DFT results

## NiMnYGe$_2$(100) (space group I$\bar{4}$m2, No. 119), d$_{slab}$ = 6.0 Å
HSE results
remark: doubtful
spin polarization P close to the Fermi level: 5.57 %

## manganese monogermanide (MnGe) (space group P6/mmm, No. 191)
HSE results
remark: doubtful: it includes the strain energy of another functional's geometry
heat of formation: 0.24 eV/atom

## In$_4$Ni$_2$Mg (space group R$\bar{3}$m, No. 166), $\mathrm{Zn_{Ni}}$, 1 out of 8
GAM results
average DOS within approximately ±0.4 eV of the Fermi level: 0.507 states/eV per atom

## YSi (space group Cmcm)
HISS+SOC results
computed E$_g$: 0.00 eV

## Sr$_{2}$CoTcO$_{6}$ (space group I4/m), (100) surface plane, 10.9 Å thin film
r²SCAN results
remark: not the ground state
ionization potential (IP): 4.69 eV

## CuPt$_2$Ti(110) (space group P4/mmm, No. 123), d$_{slab}$ = 11.4 Å
LDA results
work function φ: 5.08 eV

## Sr2AsI (space group R-3m), (11-20) surface, 18.2 Å film
HISS results
computed E$_g$: 1.89 eV

## FrAlPo2 (space group C2/c), (100) surface, 11.2 Å film
HSE results
computed E$_g$ (direct): 1.948 eV